We ran r2SCAN+rVV10, harmonic on SiO(SeO3) in Pnma and found that its lowest optical phonon frequency ω<sub>opt</sub>(Γ) in r2SCAN (< 0 if imaginary) is -12 cm⁻¹, its highest Γ-point phonon frequency without LO-TO splitting (r2SCAN) is 1262 cm⁻¹, its min. cell-doubling phonon freq. (r2SCAN, imaginary as negative) is 10 cm⁻¹ and its maximum phonon energy ħω_max (r²SCAN) is 1262 cm⁻¹.
When AlSbSe<sub>3</sub> in Cmc2<sub>1</sub> is calculated with DFT (r2SCAN), the optical dielectric constant calculated with r2SCAN is 8.30.
When Sc2TeS2 in Immm is calculated with r2SCAN+rVV10, the crystallographic density D<sub>x</sub> is 3.77 g/cc, the E<sub>hull</sub> (compound itself excluded from the hull) is 25 meV/atom and the cohesive energy is 5.35 eV/atom.
We ran DFT (r2SCAN) on LiNbTeSe in P6<sub>3</sub>mc (temperature: 300) and found that its lattice thermal conductivity κ<sub>L</sub> in the c direction at 300 K from the phonon BTE with the r2SCAN functional is 1.51 W/(m·K).
When half-Heusler ZrRuTe (carriers: holes, per-atom: 0.1) is calculated with DFT (r2SCAN), the r2SCAN superconducting transition temperature at a doping of 0.1 holes per atom is 0.8 K, the anisotropic T<sub>c</sub> at a doping of 0.1 holes per atom (r2SCAN) is 0.9 K, the e-ph coupling parameter for 0.1 doped holes per atom using the r²SCAN functional is 0.39 and the logarithmic average frequency of the Eliashberg function α²F(ω) from r2SCAN with 0.1 doped holes per atom is 19.5 meV.
When La<sub>3</sub>BiThO<sub>4</sub>Te in P4mm (temperature: 300) is calculated with DFT (r2SCAN), the lattice thermal conductivity κ<sub>L</sub> in the c direction at 300 K from the phonon BTE with the r2SCAN functional is 2.43 W/(m·K).
We ran hybrid DFT (HSE06) on Y<sub>3</sub>C<sub>2</sub>Cl in P-3m1 and found that its E<sub>hull</sub> (compound itself excluded from the hull) is -50 meV/atom.
When Ca<sub>2</sub>MgPd<sub>3</sub> in R-3m (spin-orbit: if heavy) is calculated with DFT (r2SCAN), the electrical resistivity due to phonon scattering at 300 K in the direction of highest conductivity (r²SCAN plus any spin-orbit coupling correction) is 6.36 μΩ·cm, the r2SCAN electrical resistivity anisotropy ratio (max/min, including any SOC correction) is 1.65, the phonon-limited resistivity at 77 K from the Ziman formula (r2SCAN, including any spin-orbit correction) is 1.62 μΩ·cm, the phonon-limited TCR at 300 K (r2SCAN, including any SOC correction) is 0.353 % per K, the Drude relaxation time at 300 K is 26.4 fs and the ħω_p (r²SCAN) is 4.64 eV.
We ran r2SCAN0 on Lu2ZrO5 in Cmc21 and found that its mean atomic volume is 14.8 A^3/atom.
We ran DFT (r2SCAN) on SrMg(TeO<sub>3</sub>)<sub>2</sub> in P2<sub>1</sub>/c and found that its lattice thermal conductivity along the a axis at 300 K from the Boltzmann transport equation with r2SCAN is 1.01 W/(m·K), its component of the lattice thermal conductivity tensor along b at 300 K (DFT-r2SCAN, BTE) is 0.98 W/(m·K), its lattice thermal conductivity κ<sub>L</sub> in the c direction at 300 K from the phonon BTE with the r2SCAN functional is 1.53 W/(m·K), its thermal-conductivity-weighted median phonon mean free path at 300 K from r2SCAN BTE calculations is 6.8 nm, its r2SCAN-BTE orientationally averaged lattice thermal conductivity at 300 K in the isotopically pure limit is 1.18 W/(m·K) and its four-phonon scattering fraction for heat-carrying modes at 300 K from the Boltzmann transport equation with r2SCAN is 14.0 %.
We ran DFT (r2SCAN) on Cu<sub>2</sub>CdSiP<sub>4</sub> in Pc and found that its computed band gap is 0.52 eV.
We ran DFT-PBEsol on YZrTaN<sub>4</sub> in Pnma and found that its crystallographic density D<sub>x</sub> is 6.90 g/cc and its E<sub>hull</sub> (compound itself excluded from the hull) is 80 meV/atom.
When Hg2CdZnSe4 in I-42m is calculated with hybrid DFT (HSE06), the computed smallest direct gap is 0.78 eV.
When the (0 0 1) surface of Cu<sub>2</sub>HgSiTe<sub>2</sub>S<sub>2</sub> in C2 is calculated with DFT (r2SCAN), the surface energy γ is 0.33 J m-2.
We ran DFT (r2SCAN) on the (1 0 1) surface of Nb<sub>6</sub>Si<sub>5</sub> in Ibam and found that its surface energy γ is 2.11 J m-2.
When the (10-10) surface of LuAlO<sub>3</sub> in P6<sub>3</sub>/mmc is calculated with DFT (r2SCAN), the IP is 5.55 eV.
We ran DFT (r2SCAN) on the (3 1 0) surface of V<sub>3</sub>W in Pm-3n and found that its WF is 4.20 eV.
When CuNb3O8 in P-1 is calculated with DFT (r2SCAN), the net magnetization is 0.00 μB/atom.
When Y3SiSe2 in Immm (pair: Se Si) is calculated with PET-MAD, in a cluster expansion on structures that the potential relaxed and DFT didn't, the order–disorder temperature T<sub>OD</sub> from a cluster expansion (CE) of ML-potential energies is 620 K, the complete disordering temperature (MLIP-based cluster expansion) is 630 K, the antisite fraction at 1000 K from an MLIP-based cluster expansion is 66.7 % and the E<sub>ord</sub> (MLIP-CE) is 35 meV/atom.
When MgCu in Pm-3m is calculated with DFT (r2SCAN), the net magnetization is 0.00 μB/atom.
When Ba<sub>2</sub>Sn<sub>3</sub>O<sub>8</sub> in C2/m is calculated with hybrid DFT (HSE06), the computed band gap is 3.87 eV.
When Ni2(SeO3)ClF in P212121 is calculated with DFT (r2SCAN), the largest local moment is 1.63 μB, the magnetisation μ<sub>0M</sub> is 0.00 T and the energy gain of the FM state over the most stable alternative spin configuration is -19 meV per magnetic atom.
We ran DFT (r2SCAN) on Cs<sub>2</sub>GeSi in I-4c2 and found that its bulk modulus is 15 GPa.
When AlMo(BO3)2 in R-3 is calculated with hybrid DFT (HSE06), the mean atomic volume is 8.9 A^3/atom.